Simulation summary

crystal, space group, theory, electronic density of states near the Fermi level (within about 0.2 eV) [states/eV per atom]
Pb4Te4SeS, P2/m, LDA (VWN), 0.615
tetragonal ordered Hf0.75Zr0.25C, P4/mmm, WC, 0.144